{"compound": "Y3AlGeO8", "space_group": "Cm", "method": "DFT-PBEsol", "mean electron mass [m_e]": 0.47}
{"compound": "Rb2InBiBr4Cl2", "space_group": "P1", "method": "DFT (r2SCAN)", "mean electron mass [m_e]": 0.35}
{"compound": "BaCaScNbO6", "space_group": "F-43m", "method": "DFT-PBEsol", "mean electron mass [m_e]": 0.59}
{"compound": "barium molybdate (BaMoO4)", "space_group": "P21/m", "method": "DFT (LDA)", "remark": "doubtful", "mean electron mass [m_e]": 4.32}
{"compound": "CsKTlTaSe4", "space_group": "I222", "method": "DFT (r2SCAN)", "mean electron mass [m_e]": 1.01}
{"compound": "CdScSbTe", "space_group": "R3m", "method": "DFT (r2SCAN)", "mean electron mass [m_e]": 0.54}
{"compound": "NaGaIn2Cl6", "space_group": "R-3", "method": "hybrid DFT (HSE06)", "mean electron mass [m_e]": 0.67}
{"compound": "Sn2Bi2STe4", "space_group": "P-3m1", "method": "hybrid DFT (HSE06)", "mean electron mass [m_e]": 0.13}
{"compound": "ZrHf2S2Se4", "space_group": "C2", "method": "hybrid DFT (HSE06)", "remark": "doubtful", "mean electron mass [m_e]": 0.55}
{"compound": "Zn2TiGeO6", "space_group": "R3", "method": "rev-vdW-DF2", "mean electron mass [m_e]": 1.54}
{"compound": "hafnium germanate (HfGeO4)", "space_group": "I41/amd", "method": "TASK", "mean electron mass [m_e]": 0.54}
{"compound": "Sr4TeSe3", "space_group": "R-3m", "method": "DFT-PBEsol", "mean electron mass [m_e]": 0.36}